First-principles data

At the DFT-r2SCAN level, an O atom (bonded to 2 Ga and 1 Zn; 2.01 Å from the defect) at an O vacancy (charge +2; the missing O was bonded to 1 Ga and 2 Zn; nearest metals Zn at 2.5 Å, Zn at 2.5 Å, Ga at 2.8 Å, Ga at 3.1 Å and Ga at 3.4 Å) in amorphous Ga-Zn oxide (Ga:Zn = 1:1) (remark: such values missed their lab check; a learned potential made the glass; includes a lasting rearrangement of the glass) shows a quadrupole coupling C_Q of ¹⁷O of 4.71 MHz and a field-gradient asymmetry η of 0.14.
At the DFT-r2SCAN level, an O atom (bonded to 2 Ga and 1 Zn; 2.82 Å from the defect) at an O vacancy holding one H (charge +1; as H on metal; the missing O was bonded to 2 Ga and 2 Zn; nearest metals Zn at 1.9 Å, Ga at 1.9 Å, Zn at 2.4 Å, Ga at 2.4 Å and Zn at 3.4 Å) in amorphous GaZnO_x (Ga/Zn = 2/1) (remark: such values missed their lab check; a learned potential made the glass) shows a quadrupole coupling C_Q of ¹⁷O of 5.24 MHz and a field-gradient asymmetry η of 0.23.
At the LAK on r2SCAN geometries level, an O atom (bonded to 1 In, 1 Ga and 2 Zn; 3.56 Å from the defect) at interstitial H (charge -1; as H on metal; nearest metals Zn at 1.6 Å, In at 2.3 Å, In at 2.6 Å, Zn at 3.7 Å and Ga at 3.7 Å) in amorphous InGaZnO_x (In/Ga/Zn molar ratio 3/1/1) (remark: such values missed their lab check; a learned potential made the glass; usually not the lowest form at this charge; includes a lasting rearrangement of the glass) shows a quadrupole coupling C_Q of ¹⁷O of -2.78 MHz.
According to DFT-r2SCAN, an O atom (bonded to 2 In and 2 Zn; to 2 In and 1 Zn without the defect; 2.98 Å from the defect) at an O vacancy with one H 3.7 Å away (charge -1; as H on metal; the missing O was bonded to 1 In, 1 Ga and 2 Zn; the metals nearest to the vacant site are Ga at 1.2 Å, Ga at 1.7 Å, Ga at 2.8 Å, Zn at 3.0 Å and In at 3.3 Å) in a-InGaZnO4 cooled at a rate of 3 × 10¹² K/s (remark: such values missed their lab check; a learned potential made the glass; it may ionize in a larger cell; metals trap two of the electrons, and in HSE06 such forms are almost never as stable as charge +1) has a quadrupole coupling C_Q of ¹⁷O of 2.74 MHz and a field-gradient asymmetry η of 0.57.
According to HSE06 on r2SCAN geometries, an O atom (of a hydroxyl; neighbours Zn at 2.18 Å (which has 6 O), In at 2.20 Å (3 O), In at 2.28 Å (6 O); H at 1.001 Å; 1.0 Å from the defect) at interstitial H (charge -1; as a hydroxyl; nearest metals Zn at 2.2 Å, In at 2.4 Å, In at 2.6 Å, In at 2.8 Å and Ga at 3.3 Å) in amorphous In-Ga-Zn oxide (In:Ga:Zn = 2:3:1) (remark: such values missed their lab check; a learned potential made the glass; metals trap two of the electrons, and in HSE06 such forms are almost never as stable as charge +1) has a quadrupole coupling C_Q of ¹⁷O of -4.06 MHz and a field-gradient asymmetry η of 0.82.
At the r2SCAN with semicore states level, an O atom (bonded to 2 In and 2 Ga at 1.90 to 2.30 Å) in amorphous InGaO_x (In/Ga = 2/1) (pristine, quenched model 5) (remark: such values missed their lab check; a learned potential made the glass; the sign means little, as η is near 1) shows a quadrupole coupling C_Q of ¹⁷O of 1.99 MHz.
At the LAK on r2SCAN geometries level, an O atom (bonded to 2 In and 1 Ga; 3.40 Å from the defect) at an O vacancy (charge +2; the missing O was bonded to 2 In and 1 Ga; nearest metals Ga at 2.0 Å, In at 2.5 Å, In at 3.0 Å, In at 3.2 Å and Ga at 3.4 Å) in amorphous InGaO_x (In/Ga = 3/1) (remark: such values missed their lab check; a learned potential made the glass; includes a lasting rearrangement of the glass) shows a quadrupole coupling C_Q of ¹⁷O of 5.08 MHz.
According to HSE06 on r2SCAN geometries, an O atom (bonded to 2 Ga and 1 Zn; 2.59 Å from the defect) at interstitial H (charge -1; as H on metal; nearest metals Ga at 1.6 Å, Ga at 2.3 Å, Ga at 2.8 Å, Ga at 2.9 Å and Zn at 3.0 Å) in amorphous GaZnO_x (Ga/Zn = 5/1) (remark: such values missed their lab check; a learned potential made the glass; usually not the lowest form at this charge) has a quadrupole coupling C_Q of ¹⁷O of 5.37 MHz.
At the DFT-r2SCAN level, an O atom (bonded to 2 In, 1 Ga and 1 Zn; 3.75 Å from the defect) at interstitial H (charge -1; as H on metal; nearest metals Zn at 1.7 Å, In at 1.8 Å, Zn at 2.7 Å, Zn at 2.8 Å and Zn at 3.0 Å) in amorphous InGaZnO_x (In/Ga/Zn molar ratio 2/1/3) (remark: such values missed their lab check; a learned potential made the glass; usually not the lowest form at this charge; includes a lasting rearrangement of the glass) shows a quadrupole coupling C_Q of ¹⁷O of 3.19 MHz and a field-gradient asymmetry η of 0.89.
At the LAK on r2SCAN geometries level, an O atom (bonded to 2 In and 1 Ga; to 1 In and 2 Ga without the defect; 1.91 Å from the defect) at an O vacancy (charge +2; the missing O was bonded to 2 In and 2 Ga; nearest metals In at 2.0 Å, Ga at 2.3 Å, Ga at 2.4 Å, In at 2.5 Å and In at 3.5 Å) in amorphous InGaO_x (In/Ga = 1/2) (remark: such values missed their lab check; a learned potential made the glass) shows a quadrupole coupling C_Q of ¹⁷O of 4.99 MHz.
According to HSE06 on r2SCAN geometries, an O atom (of a hydroxyl; neighbours Zn at 2.10 Å (which has 4 O), In at 2.15 Å (5 O), In at 2.23 Å (5 O); H at 1.016 and 2.27 Å; 1.02 Å from the defect) at two interstitial H from a split H2 (charge 0; as one H on metal and a hydroxyl; the metals nearest to either H are Zn at 1.8 Å, In at 2.0 Å, Zn at 2.5 Å, In at 2.6 Å and In at 2.6 Å) in amorphous InZnO_x (In/Zn = 2/1) (remark: such values missed their lab check; a learned potential made the glass; the sign means little, as η is near 1) has a quadrupole coupling C_Q of ¹⁷O of -2.55 MHz and a field-gradient asymmetry η of 0.97.
At the LAK on r2SCAN geometries level, an O atom (bonded to 2 In and 2 Zn; 2.85 Å from the defect) (the lower in coupling of 2 such) at an O vacancy with one H 2.4 Å away (charge -1; as H on metal; the missing O was bonded to 1 In and 2 Zn; the metals nearest to the vacant site are Zn at 1.5 Å, Zn at 1.6 Å, In at 2.4 Å, Zn at 2.8 Å and Zn at 2.9 Å) in amorphous In-Ga-Zn oxide (In:Ga:Zn = 5:1:6) (remark: such values missed their lab check; a learned potential made the glass; it may ionize in a larger cell; metals trap two of the electrons, and in HSE06 such forms are almost never as stable as charge +1) shows a quadrupole coupling C_Q of ¹⁷O of -3.21 MHz.
At the LAK on r2SCAN geometries level, an O atom (bonded to 3 In and 1 Ga; to 2 In and 1 Ga without the defect; 3.21 Å from the defect) at an O vacancy (charge 0; the missing O was bonded to 2 In, 1 Ga and 1 Zn; nearest metals Zn at 1.5 Å, Ga at 1.6 Å, In at 2.7 Å, In at 2.7 Å and Zn at 3.2 Å) in amorphous InGaZnO_x (In/Ga/Zn molar ratio 2/1/2) (remark: such values missed their lab check; a learned potential made the glass) shows a quadrupole coupling C_Q of ¹⁷O of 2.92 MHz.
At the DFT-r2SCAN level, an O atom (bonded to 1 In and 3 Zn; 2.57 Å from the defect) at interstitial H (charge -1; as H on metal; nearest metals In at 1.8 Å, In at 1.9 Å, Zn at 2.9 Å, Zn at 3.0 Å and Zn at 3.2 Å) in amorphous In-Zn oxide (In:Zn = 1:1) (remark: such values missed their lab check; a learned potential made the glass; usually not the lowest form at this charge) shows a quadrupole coupling C_Q of ¹⁷O of 2.86 MHz and a field-gradient asymmetry η of 0.74.
According to DFT-r2SCAN, an O atom (bonded to 2 Ga and 1 Zn; 3.00 Å from the defect) at an O vacancy (charge 0; the missing O was bonded to 1 Ga and 3 Zn; nearest metals Zn at 1.6 Å, Ga at 1.6 Å, Zn at 2.4 Å, Zn at 2.4 Å and Ga at 3.2 Å) in amorphous GaZnO_x (Ga/Zn = 1/5) (remark: such values missed their lab check; a learned potential made the glass) has a quadrupole coupling C_Q of ¹⁷O of 5.69 MHz and a field-gradient asymmetry η of 0.49.
At the r2SCAN with semicore states level, an O atom (bonded to 1 In and 2 Ga at 1.91 to 2.06 Å) in amorphous InGaO_x (In/Ga = 1/5) (pristine, quenched model 5) (remark: such values missed their lab check; a learned potential made the glass) shows a quadrupole coupling C_Q of ¹⁷O of 4.94 MHz.
According to r2SCAN with semicore states, an O atom (bonded to 3 Ga at 1.83 to 2.00 Å) in Ga2O3 with an amorphous structure (pristine, quenched model 8) (remark: such values missed their lab check; a learned potential made the glass) has a quadrupole coupling C_Q of ¹⁷O of 5.49 MHz.
At the HSE06 on r2SCAN geometries level, an O atom (bonded to 4 In; 3.09 Å from the defect) at an O vacancy holding two H (charge +2; as one H on metal and a hydroxyl; the missing O was bonded to 2 In and 2 Zn; nearest metals In at 1.9 Å, Zn at 2.1 Å, Zn at 2.2 Å, In at 2.6 Å and Zn at 3.7 Å) in amorphous InGaZnO_x (In/Ga/Zn molar ratio 5/1/3) (remark: such values missed their lab check; a learned potential made the glass) shows a quadrupole coupling C_Q of ¹⁷O of 2.22 MHz.
At the DFT-r2SCAN level, an O atom (bonded to 1 In, 1 Ga and 1 Zn; 3.76 Å from the defect) at interstitial H (charge +1; as a hydroxyl; nearest metals Ga at 2.4 Å, Zn at 2.6 Å, In at 3.0 Å, Ga at 3.1 Å and Zn at 3.3 Å) in amorphous In-Ga-Zn oxide (In:Ga:Zn = 1:3:2) (remark: such values missed their lab check; a learned potential made the glass) shows a quadrupole coupling C_Q of ¹⁷O of 5.93 MHz and a field-gradient asymmetry η of 0.45.
At the LAK on r2SCAN geometries level, an O atom (bonded to 1 In, 1 Ga and 2 Zn at 1.90 to 2.11 Å) in amorphous In-Ga-Zn oxide (In:Ga:Zn = 3:2:1) (defect-free, quenched sample 6) (remark: such values missed their lab check; a learned potential made the glass) shows a quadrupole coupling C_Q of ¹⁷O of 2.54 MHz.
According to LAK on r2SCAN geometries, an O atom (bonded to 2 In and 2 Zn at 1.99 to 2.14 Å) in amorphous InZnO_x (In/Zn = 1/2) (pristine, quenched model 6) (remark: such values missed their lab check; a learned potential made the glass) has a quadrupole coupling C_Q of ¹⁷O of -2.37 MHz.
At the HSE06 on r2SCAN geometries level, an O atom (bonded to 2 In and 1 Ga; 3.80 Å from the defect) at an O vacancy holding two H (charge 0; as two H on metals; the missing O was bonded to 3 In; nearest metals In at 2.1 Å, In at 2.2 Å, In at 2.2 Å, In at 3.0 Å and In at 3.4 Å) in amorphous InGaZnO_x (In/Ga/Zn molar ratio 4/1/1) (remark: such values missed their lab check; a learned potential made the glass) shows a quadrupole coupling C_Q of ¹⁷O of 4.61 MHz.
At the LAK on r2SCAN geometries level, an O atom (bonded to 2 In and 2 Zn; 2.85 Å from the defect) at an O vacancy (charge +2; the missing O was bonded to 1 In and 3 Zn; nearest metals Zn at 2.2 Å, Zn at 2.2 Å, Zn at 2.3 Å, In at 2.4 Å and Zn at 3.0 Å) in amorphous In-Ga-Zn oxide (In:Ga:Zn = 1:3:6) (remark: such values missed their lab check; a learned potential made the glass; includes a lasting rearrangement of the glass) shows a quadrupole coupling C_Q of ¹⁷O of -2.34 MHz.
At the DFT-r2SCAN level, an O atom (bonded to 1 Ga and 2 Zn; 3.18 Å from the defect) at an O vacancy with one H 2.1 Å away (charge +1; as H on metal; the missing O was bonded to 3 Ga; the metals nearest to the vacant site are Ga at 1.9 Å, Ga at 2.2 Å, Ga at 2.4 Å, Zn at 2.6 Å and Zn at 2.7 Å) in amorphous Ga-Zn oxide (Ga:Zn = 1:2) (remark: such values missed their lab check; a learned potential made the glass) shows a quadrupole coupling C_Q of ¹⁷O of 4.63 MHz and a field-gradient asymmetry η of 0.17.
At the DFT-r2SCAN level, an O atom (bonded to 2 In and 1 Ga; 2.69 Å from the defect) at an O vacancy holding two H (charge 0; as two H on metals; the missing O was bonded to 3 In and 1 Ga; nearest metals Ga at 1.8 Å, In at 2.3 Å, In at 2.4 Å, In at 2.5 Å and In at 3.6 Å) in amorphous InGaZnO_x (In/Ga/Zn molar ratio 10/1/1) (remark: such values missed their lab check; a learned potential made the glass; includes a lasting rearrangement of the glass) shows a quadrupole coupling C_Q of ¹⁷O of 3.65 MHz and a field-gradient asymmetry η of 0.37.
According to HSE06 on r2SCAN geometries, an O atom (bonded to 3 Ga and 1 Zn; 2.31 Å from the defect) at an O vacancy holding one H (charge +1; as H on metal; the missing O was bonded to 1 In, 1 Ga and 2 Zn; nearest metals Zn at 1.9 Å, Zn at 1.9 Å, In at 2.2 Å, Ga at 2.5 Å and Ga at 3.6 Å) in amorphous InGaZnO_x (In/Ga/Zn molar ratio 1/4/1) (remark: such values missed their lab check; a learned potential made the glass) has a quadrupole coupling C_Q of ¹⁷O of 1.42 MHz.
At the LAK on r2SCAN geometries level, an O atom (bonded to 2 In and 2 Ga; to 1 In and 2 Ga without the defect; 3.38 Å from the defect) at an O vacancy (charge +2; the missing O was bonded to 1 In, 1 Ga and 1 Zn; nearest metals Ga at 1.9 Å, Zn at 2.1 Å, In at 3.0 Å, In at 3.1 Å and In at 3.4 Å) in amorphous InGaZnO_x (In/Ga/Zn molar ratio 1/2/1) (remark: such values missed their lab check; a learned potential made the glass; the structure isn't a minimum in HSE06; includes a lasting rearrangement of the glass) shows a quadrupole coupling C_Q of ¹⁷O of 2.97 MHz.
At the LAK on r2SCAN geometries level, an O atom (bonded to 2 In, 1 Ga and 1 Zn; 3.32 Å from the defect) at an O vacancy holding one H (charge -1; as H on metal; the missing O was bonded to 1 In, 1 Ga and 1 Zn; nearest metals Zn at 1.5 Å, Ga at 1.8 Å, In at 2.0 Å, Ga at 2.7 Å and Zn at 3.5 Å) in amorphous InGaZnO_x (In/Ga/Zn molar ratio 2/1/1) (remark: such values missed their lab check; a learned potential made the glass; the structure isn't a minimum in HSE06; it may ionize in a larger cell; metals trap two of the electrons, and in HSE06 such forms are almost never as stable as charge +1) shows a quadrupole coupling C_Q of ¹⁷O of 2.76 MHz.
At the DFT-r2SCAN level, an O atom (bonded to 3 In and 1 Zn; 3.11 Å from the defect) at an O vacancy (charge +2; the missing O was bonded to 2 In and 2 Zn; nearest metals In at 2.4 Å, In at 2.5 Å, Zn at 2.6 Å, Zn at 2.6 Å and Zn at 3.4 Å) in amorphous In-Zn oxide (In:Zn = 1:5) (remark: such values missed their lab check; a learned potential made the glass; the sign means little, as η is near 1) shows a quadrupole coupling C_Q of ¹⁷O of 2.38 MHz and a field-gradient asymmetry η of 0.98.
At the LAK on r2SCAN geometries level, an O atom (bonded to 2 In and 1 Zn; 3.82 Å from the defect) at an O vacancy holding one H (charge -1; as H on metal; the missing O was bonded to 4 In; nearest metals In at 2.0 Å, In at 2.2 Å, In at 2.3 Å, In at 2.4 Å and Zn at 3.3 Å) in amorphous InZnO_x (In/Zn = 5/1) (remark: such values missed their lab check; a learned potential made the glass; it may ionize in a larger cell; metals trap two of the electrons, and in HSE06 such forms are almost never as stable as charge +1) shows a quadrupole coupling C_Q of ¹⁷O of 4.19 MHz.
According to HSE06 on r2SCAN geometries, an O atom (bonded to 1 In and 3 Zn; 2.91 Å from the defect) at an O vacancy with one H 3.4 Å away (charge -1; as H on metal; the missing O was bonded to 3 In and 1 Zn; the metals nearest to the vacant site are In at 1.7 Å, Zn at 2.0 Å, Zn at 2.2 Å, Zn at 2.7 Å and Zn at 3.0 Å) in amorphous InZnO_x (In/Zn = 1/3) (remark: such values missed their lab check; a learned potential made the glass; it may ionize in a larger cell; metals trap two of the electrons, and in HSE06 such forms are almost never as stable as charge +1; the sign means little, as η is near 1) has a quadrupole coupling C_Q of ¹⁷O of -2.52 MHz.